- orthorhombic germanium(II) sulfide (Amm2), neutral interstitial H, simulation box of 24 atoms: HISS average DOS within approximately ±0.4 eV of the Fermi level 0.125 states/eV per atom
- monoclinic SbP5 (P21/m): SG4 average DOS within approximately ±0.4 eV of the Fermi level 0.139 states/eV per atom
- tetragonal Ta8Ru (I4/mmm), (110) slab, film thickness 20.7 Å: HSE06 hybrid DFT theoretical electronic band gap 0.00 eV
- tetragonal Sc3AuIn2 (P4/mmm), Ga-on-In substitution, site fraction 1/8: PET-OMat-S (machine-learned potential) substitution energy E_sub -0.18 eV
- tetragonal Y4ScSe4 (I4/m), Lu-on-Y substitution, site fraction 1/16: r²SCAN+SOC (remark: doubtful: it includes the strain energy of another functional's geometry) substitution energy E_sub 0.44 eV
- orthorhombic Ca2Ni4ZnP3 (C222): DFT (PBEsol) average DOS within approximately ±0.4 eV of the Fermi level 0.534 states/eV per atom
- tetragonal CoAgAl (I4mm), (110) slab, film thickness 8.2 Å: DFT (PBEsol) theoretical electronic band gap 0.00 eV
- trigonal Ba3TaNbTiO9 (P3m1): SG4 cell volume per atom 13.2 Å3/atom
- Ba2AgCuO4 (P4/mmm): DFT (PBEsol) E_f -1.64 eV/atom
- V5PtC2 (Immm): DFT-LDA theoretical electronic band gap 0.00 eV
- tetragonal Zr2FePd9 (P4/mmm), neutral Pd vacancy (site 2 of 4), simulation box of 24 atoms: r²SCAN+rVV10 average DOS within approximately ±0.4 eV of the Fermi level 0.338 states/eV per atom, near-EF spin polarization -25.28 %, total spin moment ms of the cell 8.79 μB, largest on-site spin moment 3.685 μB
- tetragonal Ba3LaAg4 (P4/mmm), (110) slab, film thickness 8.3 Å: r2SCAN meta-GGA surface energy 0.54 J/m²
- tetragonal Pt4Si (P4/nmm), (100) slab, film thickness 3.9 Å: r2SCAN meta-GGA (remark: doubtful) average DOS within approximately ±0.2 eV of the Fermi level 0.677 states/eV per atom
- orthorhombic MgScAg10 (Imm2): TM (remark: doubtful: it includes the strain energy of another functional's geometry) mixing energy relative to ScAg5 and MgAg5 in the P-62m structure 8.642 meV/atom
- monoclinic Ge3Si (P21/m), neutral Ge-on-Si antisite defect, Ge-rich limit, 32-atom supercell: r2SCAN meta-GGA formation energy 0.08 eV
- monoclinic MgZnSiO4 (P2/m): SevenNet-0+D3(BJ) (machine-learned potential) K0 163 GPa
- monoclinic RbH4VO2F4 (C2/c): r²SCAN+D3(BJ) largest on-site spin moment 1.626 μB
- orthorhombic Hf4Zr2C3N3 (Pmm2), neutral N vacancy (site 2 of 3), simulation box of 24 atoms: DFT-LDA average DOS within approximately ±0.4 eV of the Fermi level 0.263 states/eV per atom
- monoclinic In3AlP3Sb (Cm), neutral P-on-Al antisite defect, simulation box of 32 atoms: r²SCAN+rVV10 theoretical occupied-unoccupied gap 0.157 eV
- orthorhombic WMoIrAg (Pmm2), (010) slab, film thickness 11.2 Å: HSE06 hybrid DFT average DOS within approximately ±0.2 eV of the Fermi level 0.647 states/eV per atom
- orthorhombic Sr2SnSb2 (Cmc21): DFT (PBEsol) cell volume per atom 33.4 Å3/atom
- Cu5Sb, (010) film, about 8 Å thick, with Bi for the outermost Sb: HSE06 hybrid DFT vacuum work function 4.11 eV
- tetragonal TaCu (P4/nmm), (100) slab, film thickness 11.1 Å: vdW-DF3-opt1 vacuum work function 4.43 eV
- HgSnBi2, (11-20)-oriented film, roughly 9 Å in thickness, corresponding to a {110} face of the cubic parent: AM05 (remark: doubtful) average DOS within approximately ±0.2 eV of the Fermi level 0.611 states/eV per atom
- tetragonal UPS (P4/nmm): MACE-MPA-0 (machine-learned potential) E_f -1.17 eV/atom
- monoclinic Ga6PAs5 (Cm), (010) slab, film thickness 11.9 Å: HSE06@PBE theoretical electronic band gap 1.55 eV
- Ge2Sb4SeTe7 (Pm), I substituting for Te (site 2 of 7), 1 in 14: r²SCAN+rVV10 lattice parameter a 7.300 Å, lattice constant b 4.259 Å, lattice parameter c 14.17 Å, mean dopant-site bond length (CN = 3) 3.179 Å, relative change in mean atomic volume 1.226 %
- Cs3PS3 (R3m): r²SCANh theoretical maximum gap around the Fermi energy 3.381 eV, theoretical occupied-unoccupied gap 3.381 eV
- orthorhombic LaRh6In5 (Cmmm): HSE06 hybrid DFT average DOS within approximately ±0.4 eV of the Fermi level 0.279 states/eV per atom
- Sc4IrNi2Cu (R-3m), Fe substituting for Ni, 25% Fe: HSE06 hybrid DFT average DOS within approximately ±0.4 eV of the Fermi level 0.444 states/eV per atom
- monoclinic RbHgF2Br (P21/m), (010) slab, film thickness 9.7 Å: DFT-LDA VBM depth below vacuum 6.49 eV
- hexagonal Zr5Si4 (P63/mcm): r²SCAN+D3(BJ)-ATM average DOS within approximately ±0.4 eV of the Fermi level 0.475 states/eV per atom